Computed values

crystal & space group & case & theory & result \\
\hline
WMoN$_{2}$ & #44 & +1.6% biaxial strain in the (010) plane & r2SCAN & d$_{max}$ from Mo to its first coordination shell 2.235 Å; ε$_{⊥}$ (normal to the (010) plane) -0.978 % \\
MoTaAs$_{3}$ & #12 & +1% uniaxial strain along [100] & PBE & d$_{max}$ from Mo to its first coordination shell 2.625 Å; mean lateral strain ε$_{lat}$ -0.298 % \\
WMo$_{3}$Te$_{8}$ & #44 & +2% biaxial strain in the (010) plane & rev-vdW-DF2 & d$_{max}$ from Mo to its first coordination shell 2.748 Å; ε$_{⊥}$ (normal to the (010) plane) -1.059 % \\
MoW$_{3}$S$_{8}$ & #44 & -0.8% biaxial strain in the (001) plane & PBE+D3(BJ) & d$_{max}$ from Mo to its first coordination shell 2.408 Å; ε$_{⊥}$ (normal to the (001) plane) 0.210 % \\
ZrMoN$_{2}$ & #12 & -0.8% biaxial strain in the (001) plane & PBEsol & d$_{max}$ from Mo to its first coordination shell 2.333 Å; ε$_{⊥}$ (normal to the (001) plane) 0.539 % \\
TaMoAs$_{2}$I$_{2}$ & #8 & -2% uniaxial strain along [010] & PBE+D3(BJ) & d$_{max}$ from Mo to its first coordination shell 2.780 Å; mean lateral strain ε$_{lat}$ 0.341 % \\
WMoO$_{4}$ & #8 & at 1 GPa & PBE+D3(BJ) & d$_{max}$ from Mo to its first coordination shell 2.058 Å; volumetric strain -1.737 % \\
WMo$_{3}$S$_{4}$Te$_{4}$ & #6 & +1.5% biaxial strain in the (001) plane & rev-vdW-DF2 & d$_{max}$ from Mo to its first coordination shell 2.744 Å; ε$_{⊥}$ (normal to the (001) plane) -0.699 % \\
WMoO6 & Imma & at 3 GPa & r2SCAN & d$_{max}$ from Mo to its first coordination shell 1.889 Å; volumetric strain -2.108 % \\
MoW$_{2}$O$_{9}$ & #65 & -1.5% uniaxial strain along [001] & r2SCAN & d$_{max}$ from Mo to its first coordination shell 1.900 Å; mean lateral strain ε$_{lat}$ 0.114 % \\
WMo & #65 & - & PBEsol & d$_{max}$ from Mo to its first coordination shell 2.722 Å \\
W$_{3}$Mo$_{2}$ & #69 & - & PBEsol & d$_{max}$ from Mo to its first coordination shell 2.725 Å \\
ZrVMoSi6 & P2 & +1.6% isotropic strain within the (001) plane & PBEsol & d$_{max}$ from Mo to its first coordination shell 2.791 Å; ε$_{⊥}$ (normal to the (001) plane) -0.750 % \\
Ta$_{2}$Mo$_{2}$S$_{5}$Se$_{3}$ & #6 & +0.5% biaxial strain in the (001) plane & PBE+D3(BJ) & d$_{max}$ from Mo to its first coordination shell 2.555 Å \\
MoRe & #35 & at 3 GPa & PBE & d$_{max}$ from Mo to its first coordination shell 2.732 Å; volumetric strain -0.943 % \\
Mo4GaSe4S4 & Cm & -1.5% uniaxial strain along [001] & PBEsol & d$_{max}$ from Mo to its first coordination shell 2.913 Å; mean lateral strain ε$_{lat}$ 0.427 % \\
V$_{2}$WMoS$_{8}$ & #25 & +1.5% biaxial strain in the (010) plane & PBE+D3(BJ) & d$_{max}$ from Mo to its first coordination shell 2.399 Å; ε$_{⊥}$ (normal to the (010) plane) -0.736 % \\
Ti$_{2}$WMoSi$_{4}$ & #6 & +3% biaxial strain in the (001) plane & PBE & d$_{max}$ from Mo to its first coordination shell 2.661 Å; ε$_{⊥}$ (normal to the (001) plane) -2.578 % \\
Mo$_{2}$CoNiSi$_{8}$ & #10 & at 8 GPa & PBE & d$_{max}$ from Mo to its first coordination shell 2.712 Å; volumetric strain -4.382 % \\
Mo$_{2}$S$_{3}$Se & #31 & - & PBE+D3(BJ) & d$_{max}$ from Mo to its first coordination shell 2.522 Å \\
WMoGe$_{2}$Si$_{2}$ & #38 & +1% biaxial strain in the (001) plane & PBE & d$_{max}$ from Mo to its first coordination shell 2.735 Å; ε$_{⊥}$ (normal to the (001) plane) -0.401 % \\
WMoIrPt & #25 & +2% uniaxial strain along [001] & r2SCAN & d$_{max}$ from Mo to its first coordination shell 2.848 Å; mean lateral strain ε$_{lat}$ -0.455 % \\
TiMoS$_{3}$ & #11 & -2.25% biaxial strain in the (001) plane & r2SCAN & d$_{max}$ from Mo to its first coordination shell 2.784 Å; ε$_{⊥}$ (normal to the (001) plane) 1.369 % \\
Mo3ReS7Te & Cm & +0.75% isotropic strain within the (100) plane & PBE+D3(BJ) & d$_{max}$ from Mo to its first coordination shell 2.433 Å; ε$_{⊥}$ (normal to the (100) plane) -0.385 % \\
Zr$_{2}$TiMoS$_{8}$ & #10 & +2% uniaxial strain along [100] & rev-vdW-DF2 & d$_{max}$ from Mo to its first coordination shell 2.471 Å; mean lateral strain ε$_{lat}$ -0.337 % \\
Cd$_{2}$SiMoO$_{7}$ & #8 & -3% uniaxial strain along [010] & PBEsol & d$_{max}$ from Mo to its first coordination shell 1.831 Å; mean lateral strain ε$_{lat}$ 0.972 % \\
TaW$_{2}$Mo & #10 & -1% uniaxial strain along [010] & PBEsol & d$_{max}$ from Mo to its first coordination shell 2.766 Å; mean lateral strain ε$_{lat}$ 0.322 % \\
WMo$_{3}$ & #12 & -0.5% biaxial strain in the (010) plane & r2SCAN & d$_{max}$ from Mo to its first coordination shell 2.739 Å; ε$_{⊥}$ (normal to the (010) plane) 0.442 % \\
Ta$_{2}$WMo$_{3}$C$_{6}$ & #8 & +1.5% uniaxial strain along [001] & PBE & d$_{max}$ from Mo to its first coordination shell 2.381 Å; mean lateral strain ε$_{lat}$ -0.369 % \\
Mo$_{3}$Al$_{8}$ & #12 & -2% uniaxial strain along [010] & r2SCAN & d$_{max}$ from Mo to its first coordination shell 3.009 Å; mean lateral strain ε$_{lat}$ 0.596 % \\
Mo$_{5}$CrN$_{6}$ & #12 & -1% biaxial strain in the (001) plane & PBEsol & d$_{max}$ from Mo to its first coordination shell 2.179 Å; ε$_{⊥}$ (normal to the (001) plane) 0.562 % \\
WMoSTe$_{2}$Se & #31 & +3.6% biaxial strain in the (010) plane & PBE+D3(BJ) & d$_{max}$ from Mo to its first coordination shell 2.740 Å; ε$_{⊥}$ (normal to the (010) plane) -1.567 % \\